Computed values

| formula | system | theory | remark | result |
|---|---|---|---|---|
| amorphous ternary oxide containing gallium and zinc in a mole ratio of 2 to 1 | O atom (bonded to 2 Ga and 2 Zn; 3.33 Å from the defect) at interstitial H (charge -1; as a hydroxyl; nearest metals Zn at 2.4 Å, Ga at 2.4 Å, Ga at 2.4 Å, Zn at 2.5 Å and Ga at 2.6 Å) | DFT (r2SCAN) | not checked against measurements; a learned potential made the glass; metals trap two of the electrons; includes a lasting rearrangement of the glass; without the cell's charged background, about 0.2 eV higher per unit of positive charge; with the core hole its sign may differ | initial-state O 1s binding-energy shift (relative to its element's mean in the defect-free film) 0.37 eV; initial-state O 1s binding-energy shift (relative to the same atom without the defect) 0.10 eV |
| amorphous indium gallium zinc oxide with an atomic ratio of In:Ga:Zn = 3:1:1 | O atom (bonded to 2 In and 1 Ga; 2.71 Å from the defect) at an O vacancy holding one H (charge -1; as H on metal; the missing O was bonded to 3 In and 1 Zn; nearest metals In at 2.0 Å, Zn at 2.2 Å, In at 2.3 Å, In at 2.3 Å and Ga at 3.0 Å) | DFT (r2SCAN) | not checked against measurements; a learned potential made the glass; it may ionize in a larger cell; metals trap two of the electrons, and in HSE06 such forms are almost never as stable as charge +1; includes a lasting rearrangement of the glass; without the cell's charged background, about 0.2 eV higher per unit of positive charge; with the core hole its sign may differ | initial-state O 1s binding-energy shift (relative to its element's mean in the defect-free film) -0.06 eV; initial-state O 1s binding-energy shift (relative to the same atom without the defect) -0.03 eV |
| underdense amorphous InGaZnO₄ of density 4.75 g/cm³ | O atom (bonded to 3 In and 1 Zn; 2.61 Å from the defect) at an O vacancy (charge +2; the missing O was bonded to 2 In and 1 Ga; nearest metals Ga at 2.1 Å, In at 2.3 Å, In at 3.2 Å, In at 3.2 Å and Zn at 4.0 Å) | DFT (r2SCAN) | not checked against measurements; a learned potential made the glass; includes a lasting rearrangement of the glass; without the cell's charged background, about 0.2 eV higher per unit of positive charge; with the core hole its sign may differ | initial-state O 1s binding-energy shift (relative to its element's mean in the defect-free film) 0.17 eV; initial-state O 1s binding-energy shift (relative to the same atom without the defect) 0.30 eV |
| Ga₂O₃ with an amorphous structure | O atom (bonded to 3 Ga; 2.55 Å from the defect) at an O vacancy holding one H (charge -1; as H on metal; the missing O was bonded to 3 Ga; nearest metals Ga at 2.0 Å, Ga at 2.0 Å, Ga at 2.6 Å, Ga at 2.7 Å and Ga at 3.0 Å) | DFT (r2SCAN) | not checked against measurements; a learned potential made the glass; metals trap two of the electrons; without the cell's charged background, about 0.2 eV higher per unit of positive charge; with the core hole its sign may differ | initial-state O 1s binding-energy shift (relative to its element's mean in the defect-free film) -0.30 eV; initial-state O 1s binding-energy shift (relative to the same atom without the defect) -0.13 eV |
| amorphous ternary oxide containing indium and zinc in a mole ratio of 1 to 5 | O atom (bonded to 2 In and 2 Zn; 3.08 Å from the defect) at interstitial H (charge +1; as a hydroxyl; nearest metals Zn at 2.2 Å, Zn at 2.3 Å, Zn at 2.4 Å, Zn at 2.5 Å and Zn at 2.6 Å) | DFT (r2SCAN) | not checked against measurements; a learned potential made the glass; without the cell's charged background, about 0.2 eV higher per unit of positive charge; with the core hole its sign may differ | initial-state O 1s binding-energy shift (relative to its element's mean in the defect-free film) -0.23 eV; initial-state O 1s binding-energy shift (relative to the same atom without the defect) -0.01 eV |
| amorphous ternary oxide containing gallium and zinc in a mole ratio of 5 to 1 | O atom (bonded to 3 Ga; 3.92 Å from the defect) at an O vacancy (charge +2; the missing O was bonded to 3 Ga; nearest metals Ga at 2.3 Å, Ga at 2.3 Å, Ga at 2.9 Å, Ga at 3.0 Å and Zn at 3.3 Å) | DFT (r2SCAN) | not checked against measurements; a learned potential made the glass; includes a lasting rearrangement of the glass; without the cell's charged background, about 0.2 eV higher per unit of positive charge; with the core hole its sign may differ | initial-state O 1s binding-energy shift (relative to its element's mean in the defect-free film) -0.10 eV; initial-state O 1s binding-energy shift (relative to the same atom without the defect) 0.07 eV |
| amorphous indium gallium zinc oxide with an atomic ratio of In:Ga:Zn = 1:3:2 | O atom (bonded to 2 Ga and 2 Zn; 2.98 Å from the defect) at an O vacancy holding one H (charge -1; as H on metal; the missing O was bonded to 2 Ga and 1 Zn; nearest metals Ga at 1.5 Å, Ga at 1.6 Å, Zn at 2.0 Å, Ga at 3.5 Å and Zn at 3.5 Å) | DFT (r2SCAN) | not checked against measurements; a learned potential made the glass; metals trap two of the electrons, and in HSE06 such forms are almost never as stable as charge +1; without the cell's charged background, about 0.2 eV higher per unit of positive charge; with the core hole its sign may differ | initial-state O 1s binding-energy shift (relative to its element's mean in the defect-free film) 0.61 eV; initial-state O 1s binding-energy shift (relative to the same atom without the defect) -0.02 eV |
| amorphous indium gallium zinc oxide with an atomic ratio of In:Ga:Zn = 3:2:1 | O atom (bonded to 1 In, 1 Ga and 2 Zn; 3.55 Å from the defect) at an O vacancy holding two H (charge 0; as two H on metals; the missing O was bonded to 2 In, 1 Ga and 1 Zn; nearest metals Zn at 1.7 Å, Ga at 2.0 Å, In at 2.8 Å, In at 2.8 Å and In at 3.2 Å) | DFT (r2SCAN) | not checked against measurements; a learned potential made the glass; includes a lasting rearrangement of the glass; with the core hole its sign may differ | initial-state O 1s binding-energy shift (relative to its element's mean in the defect-free film) 0.10 eV; initial-state O 1s binding-energy shift (relative to the same atom without the defect) -0.11 eV |
| amorphous In-Ga-Zn oxide (In:Ga:Zn = 1:4:1) | O atom (bonded to 3 Ga; 2.96 Å from the defect) at an O vacancy (charge +2; the missing O was bonded to 2 Ga and 2 Zn; nearest metals Ga at 2.0 Å, Zn at 2.4 Å, Ga at 2.8 Å, Zn at 2.9 Å and Zn at 3.3 Å) | DFT (r2SCAN) | not checked against measurements; a learned potential made the glass; without the cell's charged background, about 0.2 eV higher per unit of positive charge; with the core hole its sign may differ | initial-state O 1s binding-energy shift (relative to its element's mean in the defect-free film) 0.76 eV; initial-state O 1s binding-energy shift (relative to the same atom without the defect) 0.51 eV |
| amorphous Ga-Zn oxide (Ga:Zn = 1:2) | O atom (bonded to 4 Zn; 3.94 Å from the defect) at an O vacancy (charge +2; the missing O was bonded to 1 Ga and 3 Zn; nearest metals Zn at 2.3 Å, Zn at 2.4 Å, Zn at 2.7 Å, Ga at 3.0 Å and Ga at 3.5 Å) | DFT (r2SCAN) | not checked against measurements; a learned potential made the glass; without the cell's charged background, about 0.2 eV higher per unit of positive charge; with the core hole its sign may differ | initial-state O 1s binding-energy shift (relative to its element's mean in the defect-free film) -0.42 eV; initial-state O 1s binding-energy shift (relative to the same atom without the defect) -0.28 eV |
| amorphous In-Ga-Zn oxide (In:Ga:Zn = 2:1:2) | O atom (bonded to 2 In and 2 Zn; 3.04 Å from the defect) at an O vacancy holding one H (charge -1; as H on metal; the missing O was bonded to 1 In, 1 Ga and 1 Zn; nearest metals Ga at 1.5 Å, Zn at 1.9 Å, In at 2.0 Å, Zn at 3.4 Å and Zn at 3.7 Å) | DFT (r2SCAN) | not checked against measurements; a learned potential made the glass; it may ionize in a larger cell; metals trap two of the electrons, and in HSE06 such forms are almost never as stable as charge +1; without the cell's charged background, about 0.2 eV higher per unit of positive charge; with the core hole its sign may differ | initial-state O 1s binding-energy shift (relative to its element's mean in the defect-free film) 0.14 eV; initial-state O 1s binding-energy shift (relative to the same atom without the defect) -0.01 eV |
| amorphous ternary oxide containing indium and zinc in a mole ratio of 1 to 3 | O atom (neighbours Zn at 1.96 Å (which has 4 O), Zn at 1.97 Å (3 O), Zn at 2.06 Å (5 O), In at 2.18 Å (4 O); 2.49 Å from the defect) at an O vacancy holding one H (charge -1; as H on metal; the missing O was bonded to 1 In and 3 Zn; nearest metals In at 1.7 Å, Zn at 1.9 Å, Zn at 2.0 Å, Zn at 2.2 Å and Zn at 3.1 Å) | DFT (r2SCAN) | not checked against measurements; a learned potential made the glass; it may ionize in a larger cell; metals trap two of the electrons, and in HSE06 such forms are almost never as stable as charge +1; without the cell's charged background, about 0.2 eV higher per unit of positive charge; with the core hole its sign may differ | initial-state O 1s binding-energy shift (relative to its element's mean in the defect-free film) -0.29 eV; initial-state O 1s binding-energy shift (relative to the same atom without the defect) -0.41 eV |
| amorphous In-Ga-Zn oxide (In:Ga:Zn = 5:1:6) | O atom (bonded to 1 In, 1 Ga and 1 Zn; 2.85 Å from the defect) at an O vacancy with one H 2.7 Å away (charge -1; as H on metal; the missing O was bonded to 2 In and 2 Zn; the metals nearest to the vacant site are In at 1.7 Å, Zn at 1.9 Å, In at 2.0 Å, Zn at 2.7 Å and Ga at 3.6 Å) | DFT (r2SCAN) | not checked against measurements; a learned potential made the glass; it may ionize in a larger cell; metals trap two of the electrons, and in HSE06 such forms are almost never as stable as charge +1; without the cell's charged background, about 0.2 eV higher per unit of positive charge; with the core hole its sign may differ | initial-state O 1s binding-energy shift (relative to its element's mean in the defect-free film) 0.25 eV; initial-state O 1s binding-energy shift (relative to the same atom without the defect) -0.03 eV |
| amorphous In-Ga oxide (In:Ga = 1:5) | O atom (bonded to 3 Ga; 2.90 Å from the defect) at an O vacancy (charge 0; the missing O was bonded to 3 Ga; nearest metals Ga at 1.5 Å, Ga at 1.5 Å, Ga at 3.4 Å, Ga at 3.7 Å and Ga at 3.7 Å) | DFT (r2SCAN) | not checked against measurements; a learned potential made the glass; includes a lasting rearrangement of the glass; with the core hole its sign may differ | initial-state O 1s binding-energy shift (relative to its element's mean in the defect-free film) -0.02 eV; initial-state O 1s binding-energy shift (relative to the same atom without the defect) -0.39 eV |
| In₂O₃ with an amorphous structure | O atom (neighbours In at 2.05 Å (which has 5 O), In at 2.07 Å (5 O), In at 2.09 Å (6 O)), defect-free, quenched sample 6 | DFT (r2SCAN) | not checked against measurements; a learned potential made the glass | initial-state O 1s binding-energy shift (relative to its element's mean in the defect-free film) -0.49 eV |
| amorphous ternary oxide containing indium and gallium in a mole ratio of 1 to 2 | O atom (bonded to 1 In and 3 Ga; 3.24 Å from the defect) at an O vacancy (charge 0; the missing O was bonded to 1 In and 2 Ga; nearest metals Ga at 1.2 Å, In at 2.2 Å, Ga at 2.6 Å, Ga at 2.8 Å and Ga at 3.5 Å) | DFT (r2SCAN) | not checked against measurements; a learned potential made the glass; with the core hole its sign may differ | initial-state O 1s binding-energy shift (relative to its element's mean in the defect-free film) 0.26 eV; initial-state O 1s binding-energy shift (relative to the same atom without the defect) -0.32 eV |
| amorphous indium gallium zinc oxide with an atomic ratio of In:Ga:Zn = 10:1:1 | O atom (bonded to 4 In; 3.87 Å from the defect) at interstitial H (charge -1; as H on metal; nearest metals In at 1.7 Å, In at 2.0 Å, In at 3.1 Å, In at 3.5 Å and Ga at 3.7 Å) | DFT (r2SCAN) | not checked against measurements; a learned potential made the glass; usually not the lowest form at this charge; without the cell's charged background, about 0.2 eV higher per unit of positive charge; with the core hole its sign may differ | initial-state O 1s binding-energy shift (relative to its element's mean in the defect-free film) -0.51 eV; initial-state O 1s binding-energy shift (relative to the same atom without the defect) -0.10 eV |
| amorphous ternary oxide containing indium and gallium in a mole ratio of 2 to 1 | O atom (bonded to 2 In and 2 Ga; 3.41 Å from the defect) at an O vacancy holding one H (charge +1; as H on metal; the missing O was bonded to 2 In and 2 Ga; nearest metals In at 1.9 Å, Ga at 2.0 Å, In at 2.1 Å, Ga at 2.9 Å and Ga at 3.6 Å) | DFT (r2SCAN) | not checked against measurements; a learned potential made the glass; includes a lasting rearrangement of the glass; without the cell's charged background, about 0.2 eV higher per unit of positive charge; with the core hole its sign may differ | initial-state O 1s binding-energy shift (relative to its element's mean in the defect-free film) 0.33 eV; initial-state O 1s binding-energy shift (relative to the same atom without the defect) 0.11 eV |
| amorphous ternary oxide containing indium and zinc in a mole ratio of 5 to 1 | O atom (bonded to 3 In and 1 Zn; 2.72 Å from the defect) at interstitial H (charge -1; as H on metal; nearest metals In at 1.9 Å, In at 2.0 Å, Zn at 2.7 Å, In at 3.2 Å and In at 3.4 Å) | DFT (r2SCAN) | not checked against measurements; a learned potential made the glass; usually not the lowest form at this charge; without the cell's charged background, about 0.2 eV higher per unit of positive charge; with the core hole its sign may differ | initial-state O 1s binding-energy shift (relative to its element's mean in the defect-free film) -0.06 eV; initial-state O 1s binding-energy shift (relative to the same atom without the defect) -0.39 eV |
| amorphous indium gallium zinc oxide with an atomic ratio of In:Ga:Zn = 2:1:1 | O atom (bonded to 2 Ga and 1 Zn; 2.93 Å from the defect) at an O vacancy with one H 2.3 Å away (charge -1; as H on metal; the missing O was bonded to 1 In, 1 Ga and 1 Zn; the metals nearest to the vacant site are Ga at 1.6 Å, In at 1.8 Å, Zn at 2.6 Å, Zn at 2.9 Å and Ga at 3.4 Å) | DFT (r2SCAN) | not checked against measurements; a learned potential made the glass; metals trap two of the electrons, and in HSE06 such forms are almost never as stable as charge +1; without the cell's charged background, about 0.2 eV higher per unit of positive charge; with the core hole its sign may differ | initial-state O 1s binding-energy shift (relative to its element's mean in the defect-free film) 0.29 eV; initial-state O 1s binding-energy shift (relative to the same atom without the defect) -0.22 eV |
| amorphous indium gallium zinc oxide with an atomic ratio of In:Ga:Zn = 1:1:4 | O atom (bonded to 2 Ga and 2 Zn; to 2 Ga and 1 Zn without the defect; 2.56 Å from the defect) at an O vacancy holding one H (charge -1; as H on metal; the missing O was bonded to 2 Ga and 2 Zn; nearest metals Zn at 1.3 Å, Ga at 1.9 Å, Ga at 2.4 Å, Zn at 2.5 Å and Zn at 2.9 Å) | DFT (r2SCAN) | not checked against measurements; a learned potential made the glass; metals trap two of the electrons, and in HSE06 such forms are almost never as stable as charge +1; without the cell's charged background, about 0.2 eV higher per unit of positive charge; with the core hole its sign may differ | initial-state O 1s binding-energy shift (relative to its element's mean in the defect-free film) 0.45 eV; initial-state O 1s binding-energy shift (relative to the same atom without the defect) 0.03 eV |
| amorphous indium gallium zinc oxide with an atomic ratio of In:Ga:Zn = 2:3:1 | O atom (bonded to 1 In and 2 Ga; 2.60 Å from the defect) at an O vacancy (charge +2; the missing O was bonded to 3 In and 1 Ga; nearest metals In at 2.4 Å, In at 2.4 Å, In at 2.5 Å, Ga at 2.6 Å and Ga at 2.6 Å) | DFT (r2SCAN) | not checked against measurements; a learned potential made the glass; includes a lasting rearrangement of the glass; without the cell's charged background, about 0.2 eV higher per unit of positive charge; with the core hole its sign may differ | initial-state O 1s binding-energy shift (relative to its element's mean in the defect-free film) -0.30 eV; initial-state O 1s binding-energy shift (relative to the same atom without the defect) -0.03 eV |
| amorphous ternary oxide containing indium and zinc in a mole ratio of 1 to 1 | O atom (bonded to 3 In and 1 Zn; 2.99 Å from the defect) at an O vacancy holding two H (charge 0; as two H on metals; the missing O was bonded to 2 In and 2 Zn; nearest metals Zn at 2.0 Å, In at 2.1 Å, Zn at 2.5 Å, In at 2.7 Å and In at 3.4 Å) | DFT (r2SCAN) | not checked against measurements; a learned potential made the glass; the structure isn't a minimum in HSE06; with the core hole its sign may differ | initial-state O 1s binding-energy shift (relative to its element's mean in the defect-free film) 0.08 eV; initial-state O 1s binding-energy shift (relative to the same atom without the defect) -0.26 eV |
| amorphous ternary oxide containing gallium and zinc in a mole ratio of 1 to 5 | O atom (bonded to 4 Zn; 2.80 Å from the defect) at interstitial H (charge +1; as a hydroxyl; nearest metals Zn at 2.4 Å, Zn at 2.5 Å, Zn at 2.6 Å, Zn at 2.8 Å and Zn at 2.8 Å) | DFT (r2SCAN) | not checked against measurements; a learned potential made the glass; without the cell's charged background, about 0.2 eV higher per unit of positive charge; with the core hole its sign may differ | initial-state O 1s binding-energy shift (relative to its element's mean in the defect-free film) -0.50 eV; initial-state O 1s binding-energy shift (relative to the same atom without the defect) 0.43 eV |
| amorphous ternary oxide containing gallium and zinc in a mole ratio of 1 to 1 | O atom (bonded to 4 Zn; 2.82 Å from the defect) at an O vacancy holding one H (charge -1; as H on metal; the missing O was bonded to 2 Ga and 2 Zn; nearest metals Ga at 1.7 Å, Zn at 2.1 Å, Ga at 2.3 Å, Zn at 2.4 Å and Zn at 2.8 Å) | DFT (r2SCAN) | not checked against measurements; a learned potential made the glass; it may ionize in a larger cell; metals trap two of the electrons; without the cell's charged background, about 0.2 eV higher per unit of positive charge; with the core hole its sign may differ | initial-state O 1s binding-energy shift (relative to its element's mean in the defect-free film) -0.26 eV; initial-state O 1s binding-energy shift (relative to the same atom without the defect) 0.06 eV |
| amorphous indium gallium zinc oxide with an atomic ratio of In:Ga:Zn = 1:2:1 | O atom (bonded to 2 In and 2 Ga; 3.47 Å from the defect) at an O vacancy with one H 3.9 Å away (charge -1; as H on metal; the missing O was bonded to 1 In, 2 Ga and 1 Zn; the metals nearest to the vacant site are Ga at 1.8 Å, In at 2.0 Å, In at 2.2 Å, Zn at 2.5 Å and In at 3.2 Å) | DFT (r2SCAN) | not checked against measurements; a learned potential made the glass; the structure isn't a minimum in HSE06; metals trap two of the electrons, and in HSE06 such forms are almost never as stable as charge +1; without the cell's charged background, about 0.2 eV higher per unit of positive charge; with the core hole its sign may differ | initial-state O 1s binding-energy shift (relative to its element's mean in the defect-free film) -0.26 eV; initial-state O 1s binding-energy shift (relative to the same atom without the defect) -0.22 eV |
| amorphous ternary oxide containing indium and gallium in a mole ratio of 1 to 1 | O atom (bonded to 3 In and 1 Ga; 3.09 Å from the defect) at an O vacancy (charge 0; the missing O was bonded to 1 In and 2 Ga; nearest metals Ga at 1.5 Å, In at 1.6 Å, Ga at 2.6 Å, Ga at 3.3 Å and In at 3.4 Å) | DFT (r2SCAN) | not checked against measurements; a learned potential made the glass; with the core hole its sign may differ | initial-state O 1s binding-energy shift (relative to its element's mean in the defect-free film) 0.64 eV; initial-state O 1s binding-energy shift (relative to the same atom without the defect) -0.17 eV |
| amorphous In-Ga-Zn oxide (In:Ga:Zn = 1:3:6) | O atom (bonded to 4 Zn; 2.77 Å from the defect) at an O vacancy (charge 0; the missing O was bonded to 1 Ga and 3 Zn; nearest metals Ga at 1.6 Å, Zn at 1.7 Å, Zn at 1.8 Å, Zn at 2.7 Å and Zn at 3.0 Å) | DFT (r2SCAN) | not checked against measurements; a learned potential made the glass; with the core hole its sign may differ | initial-state O 1s binding-energy shift (relative to its element's mean in the defect-free film) -0.07 eV; initial-state O 1s binding-energy shift (relative to the same atom without the defect) 0.11 eV |
| amorphous In-Ga-Zn oxide (In:Ga:Zn = 2:1:3) | O atom (bonded to 1 In and 4 Zn; 3.39 Å from the defect) at interstitial H (charge -1; as a hydroxyl; nearest metals Zn at 2.3 Å, Zn at 2.3 Å, Zn at 2.5 Å, Zn at 2.6 Å and Zn at 2.8 Å) | DFT (r2SCAN) | not checked against measurements; a learned potential made the glass; metals trap two of the electrons, and in HSE06 such forms are almost never as stable as charge +1; includes a lasting rearrangement of the glass; without the cell's charged background, about 0.2 eV higher per unit of positive charge; with the core hole its sign may differ | initial-state O 1s binding-energy shift (relative to its element's mean in the defect-free film) 0.44 eV; initial-state O 1s binding-energy shift (relative to the same atom without the defect) -0.33 eV |
| amorphous In-Zn oxide (In:Zn = 2:1) | O atom (bonded to 4 In; 3.15 Å from the defect) at an O vacancy holding one H (charge -1; as H on metal; the missing O was bonded to 3 In; nearest metals In at 1.8 Å, In at 2.1 Å, In at 2.7 Å, In at 3.5 Å and In at 3.6 Å) | DFT (r2SCAN) | not checked against measurements; a learned potential made the glass; it may ionize in a larger cell; metals trap two of the electrons, and in HSE06 such forms are almost never as stable as charge +1; without the cell's charged background, about 0.2 eV higher per unit of positive charge; with the core hole its sign may differ | initial-state O 1s binding-energy shift (relative to its element's mean in the defect-free film) 0.15 eV; initial-state O 1s binding-energy shift (relative to the same atom without the defect) -0.15 eV |
| amorphous ternary oxide containing indium and zinc in a mole ratio of 1 to 2 | O atom (bonded to 1 In and 3 Zn; 3.33 Å from the defect) at an O vacancy (charge 0; the missing O was bonded to 3 In and 2 Zn; nearest metals Zn at 1.6 Å, In at 1.9 Å, In at 2.4 Å, Zn at 2.4 Å and In at 2.7 Å) | DFT (r2SCAN) | not checked against measurements; a learned potential made the glass; includes a lasting rearrangement of the glass; with the core hole its sign may differ | initial-state O 1s binding-energy shift (relative to its element's mean in the defect-free film) -0.18 eV; initial-state O 1s binding-energy shift (relative to the same atom without the defect) -0.26 eV |